Simulation summary

enargite-type copper thiophosphate, Sc_Cu (site 1 of 2), substituted fraction x = 1/12 | HSE06 | calculated widest gap near the Fermi level 1.684 eV | calculated gap between filled and empty levels 1.684 eV
lithium calcium thorium telluride Li2CaThTe4 [P2/m, monoclinic], neutral Va_Li (site 2 of 2), supercell of 32 atoms | r2SCAN | mean outward shift of the defect site's first shell of neighbours 0.031 Å | largest shift of a host atom 0.057 Å
barium disilicide [P6/mmm, hexagonal], (10-11) facet, 8.7 Å slab | r2SCAN+SOC | calculated band gap 0.00 eV [experiment: bulk BaSi2 (orthorhombic): band gap = 1.3 eV (polycrystal, resistivity vs temperature)]
CsRbLi2Mo2O8 [P3] | HSE06 | calculated band gap 6.22 eV
BaZnO2 [Pna21] | r2SCAN | calculated smallest direct gap 2.759 eV
cesium aluminum selenide CsAlSe2 [C2/c, monoclinic], (001) facet, 16.6 Å slab | HSE06 | electron affinity 2.19 eV
Ti4Ni2P3 [Amm2], (010) surface, 21.4 Å film | r2SCAN+rVV10 | density of states within about 0.2 eV of the Fermi level 0.554 states/eV per atom
Mg-Fe-Pt-Pd compound Mg8FePt11Pd8 [Cm, monoclinic] | r2SCAN | density of states within about 0.4 eV of the Fermi level 0.529 states/eV per atom | spin polarisation near the Fermi level -11.63 % | largest spin moment on one atom 3.497 μB
barium strontium platinum germanide BaSrPtGe [R3m, rhombohedral], (11-20) facet, 8.8 Å slab | r2SCAN | mean distance to the nearest neighbour 2.800 Å | distance between the film's outermost nuclei 7.012 Å | shortest distance between two atoms 2.476 Å
Pt-Sn compound Pt2Sn3 [P63/mmc, hexagonal], Ga_Sn (10-fold site), 16.7% Ga-doped | r2SCAN+rVV10 | density of states within about 0.4 eV of the Fermi level 0.286 states/eV per atom
calcium ruthenium cobalt boride Ca2Ru3CoB4 [P-4m2, tetragonal], Cu_Ru (site 3 of 3), substituted fraction x = 1/12 | r2SCAN+rVV10 | substitution energy 0.25 eV
HfZr3S3Se5 [Cm], Bi substituting for Zr (next to 2 S and 4 Se), 1 in 6 | LDA (remark: doubtful) | net spin moment of the cell 0.000 μB | largest spin moment on one atom 0.000 μB